| compound | system | method | remark | log10 of the forward rate constant from the adsorbed state (s⁻¹) at 250 °C |
|---|---|---|---|---|
| amorphous Al2O3 with 7.2 OH per nm² | reaction O-H* + Ru(EtCp)2 → O-Ru(EtCp)* + EtCpH (Ru(EtCp)2 = bis(ethylcyclopentadienyl)ruthenium) at a full inhibitor layer of aniline (bound by aniline + OH* → C6H6N* + H2O; 4.5 per nm²), 1.11 nm² cell, gas at 10 Pa | transition-state theory on optB88-vdW//r²SCAN+rVV10 | not checked against measurements; from a constrained structure, not a true saddle; one patch of a glass that a learned potential made; the slab has a lower form; with estimated vibrations | -76.2 |
| amorphous SiO$_2$ with 4.1 OH per 100 Å² of surface | reaction Mo(CO)6 → Mo(CO)5* + CO at a full inhibitor layer of CF3COOH (bound by CF3COOH + OH* → C2O2F3* + H2O; 3.4 per nm²), 1.45 nm² cell, gas at 10 Pa | transition-state theory on ωB97M-V//r²SCAN+rVV10 | not checked against measurements; an unconfirmed saddle; one patch of a glass that a learned potential made; the slab has a lower form; with estimated vibrations | -2.3 |
| amorphous Si$_3$N$_4$ surface with 4.3 NH$_2$ nm⁻² and 4.3 NH nm⁻² | reaction Ru(PhEt)(Et-chd) → Ru(PhEt)* + Et-chd (Ru(PhEt)(Et-chd) = (1-ethyl-1,4-cyclohexadiene)(ethylbenzene)ruthenium) at a full inhibitor layer of acetylacetone (enol) (bound by Hacac + NH2* → C5H7O2* + NH3; 3.4 per nm²), 1.16 nm² cell, gas at 10 Pa | transition-state theory on optB88-vdW//r²SCAN+rVV10 | not checked against measurements; crowded by its periodic images; from a constrained structure, not a true saddle; its edge-sharing tetrahedra may be unusually reactive; one patch of a glass that a learned potential made; the slab has a lower form; with estimated vibrations | -39.0 |
| bare W(110) | reaction BuSH → C4H9* + S* + H* (in which further bonds part too; BuSH = butanethiol), 1.13 nm² cell, gas at 10 Pa | transition-state theory on rev-vdW-DF2//r²SCAN+rVV10 | this method missed its lab check on sticking probabilities; a lower path may exist; with estimated vibrations | 4.9 |
| clean ruthenium (0001) surface | reaction Ru(dmbd)(CO)3 → Ru(dmbd)(CO)2* + CO* (Ru(dmbd)(CO)3 = tricarbonyl(2,3-dimethylbutadiene)ruthenium) at a full inhibitor layer of acetylacetone (enol) (bound by Hacac → C5H7O2* + ½ H2; 2.5 per nm²), 1.57 nm² cell, gas at 10 Pa | transition-state theory on rev-vdW-DF2//r²SCAN+rVV10 | not checked against measurements; from a constrained structure, not a true saddle; the inhibitors move aside, over an unknown barrier; the top may be a constrained point on the way into the layer; with estimated vibrations | -5.8 |
| clean molybdenum (110) surface | reaction SiH2(NEt2)2 → C8H21N2Si* + H* (by C-H scission; SiH2(NEt2)2 = bis(diethylamino)silane), 1.12 nm² cell, gas at 10 Pa | transition-state theory on optB88-vdW//r²SCAN+rVV10 | r2SCAN+rVV10 missed its lab check on sticking probabilities; crowded by its periodic images; with estimated vibrations | 6.7 |
| amorphous HfO$_2$ with 6.7 OH per 100 Å² of surface | reaction HfCl4 → HfCl3* + Cl* at a full inhibitor layer of benzenethiol (bound by PhSH + OH* → C6H5S* + H2O; 4.2 per nm²), less one molecule per cell,, 1.19 nm² cell, gas at 10 Pa | transition-state theory on rev-vdW-DF2//r²SCAN+rVV10 | not checked against measurements; one patch of a glass that a learned potential made; the top may be a constrained point on the way into the layer; with estimated vibrations | 4.9 |